formula	space group	case	method	energy of cleavage [J m⁻²]
Cd2SbPS6	Cm	two-dimensional (2D) nanosheet, 2 ML	PBE+D3	0.31
SnGeBi4Te8	Cm	two-dimensional (2D) nanosheet, 1L	PET-OMat-S+D3(BJ) (machine-learned potential)	0.49
orthorhombic SnSe	Pnma	two-dimensional (2D) nanosheet, 3 ML	rVV10	0.53
3R-NbS2	-	two-dimensional (2D) nanosheet, 5 ML	r2SCAN+D3(BJ)	0.47
tetragonal BiOCl	-	two-dimensional (2D) nanosheet, 2 ML	PBE+D4	0.40
PbZrS2F2	P4mm	two-dimensional (2D) nanosheet, 1L	PBE+D3(BJ)	0.69
tungsten molybdenum telluride WMoTe4	Pmn21	two-dimensional (2D) nanosheet, 1L	PBE+D3(BJ)	0.57
Ga2TeSe	R3m	sheet, 3 layers	LDA	0.18